Computed values

PET-MAD scaled to r²SCAN, in a cluster expansion on structures that the potential relaxed and DFT didn't gives GeSi2N4 (Fd-3m, cubic) (pair: Ge Si) a disordering temperature T_dis (DFT-scaled MLIP-CE) of 3080 K, a fractional antisite occupancy at 1000 K from a cluster expansion fitted to a machine-learning interatomic potential and scaled to DFT of 1.6 % and an energy of ordering from an MLFF-trained cluster expansion scaled to density functional theory of 71 meV/atom.